Task: estimate the r²SCAN result for sodium peroxide (No. 194) (pressurized to 1.5 GPa).
Answer: static dielectric constant 5.8

Task: estimate the PET-OMAD-S (machine-learned potential) result for ordered AlP₀.₄As₀.₄Sb₀.₂ (No. 44).
Answer: volume 22.9 Å³ per atom

Task: estimate the r²SCAN result for Mn₂Ge (No. 139) (remark: doubtful).
Answer: volume 15.3 Å³ per atom

Q: What does r²SCAN give for TaRuO₄ (No. 65)?
A: The density of states within about 0.2 eV of the Fermi level is 0.307 states/eV per atom, the spin polarisation near the Fermi level is -77.70 % and the largest spin moment on one atom is 0.746 μB.

Task: estimate the r²SCAN result for W5Al (Cmmm).
Answer: resistivity at 300 K 80.5 μΩ cm

Q: What does HISS give for MgBeSi₂As₄ (No. 82)?
A: The calculated band gap is 2.06 eV.

Task: estimate the WC result for Pt₅GaP (No. 123).
Answer: density of states within about 0.2 eV of the Fermi level 0.155 states/eV per atom

Q: What does GGA-PBEsol give for ordered Cd₀.₆Zn₀.₄Se₀.₂Te₀.₈ (No. 160)?
A: The elastic Debye temperature is 186.2 K.

Task: estimate the HSE result for Ag4H3F (I4/mmm).
Answer: density of states within about 0.2 eV of the Fermi level 0.030 states/eV per atom

Q: What does LDA give for RuPdInGa (Pmmm) (remark: doubtful: it includes the strain energy of another functional's geometry)?
A: The formation energy is -0.33 eV per atom.

Q: What does PET-OMAD-S (machine-learned potential) give for ordered Ga₀.₅Al₀.₅Sb (No. 160)?
A: The volume is 28.8 Å³ per atom.

In experiments on Mg2SiO4 (forsterite, Pnma) at ambient pressure, the optical gap is 7.5 eV (single crystal, onset of absorption, possibly excitonic, band gap may be higher, optical transmission).
Q: What does HSE give for magnesium orthosilicate (No. 122) (pressurized to 1.5 GPa)?
A: The calculated smallest direct gap is 6.743 eV.

Q: What does r²SCAN give for Ca3La4O9 (R32) (remark: without LO-TO splitting)?
A: The highest zone-center phonon frequency is 594 cm⁻¹.

Task: estimate the MACE-MPA-0 (machine-learned potential) result for Ba3Cu2AgO6 (C2/m).
Answer: transverse speed of sound in a polycrystal 2.718 km/s and elastic Debye temperature 355.1 K

Q: What does HISS give for BaAg2SiS3Se (P1) (remark: doubtful)?
A: The calculated band gap is 2.36 eV.

Q: What does AM05 give for SiTiN2O (I4mm) (remark: without LO-TO splitting)?
A: The highest zone-center phonon frequency is 947 cm⁻¹.

Task: estimate the GAM result for ordered CsK₀.₅Rb₀.₅Se₀.₇₅S₀.₂₅ (No. 42).
Answer: energy of mixing from Cs2KRbS2 and Cs2KRbSe2 in the P-4m2 structure 2.171 meV/atom

Q: What does SCAN+rVV10 give for ordered In₀.₅Al₀.₂₅Ga₀.₂₅S₀.₅Se₀.₅ (No. 6)?
A: The hole mass (harmonic mean over directions) is 0.380 m_e.

Q: What does MVS give for La₂In₃AgS₈ (No. 44)?
A: The hole mass (harmonic mean over directions) is 1.263 m_e.

Q: What does r²SCAN give for TiZnAl (No. 71)?
A: The formation energy is -0.36 eV per atom.

Task: estimate the r²SCAN+rVV10 result for Ni₂Cu₃ (No. 12).
Answer: calculated band gap 0.00 eV

Q: What does HSE give for AuPAs (No. 156)?
A: The volume is 17.7 Å³ per atom.

Q: What does SG4 give for In2Al2As3Sb (R3m) (+3% uniaxial strain along [1-100])?
A: The lowest optical phonon at the zone centre (negative if imaginary) is 25.86 cm⁻¹.

Task: estimate the RS-DDH result for SrPb₃Se₄ (No. 65).
Answer: calculated smallest direct gap 1.101 eV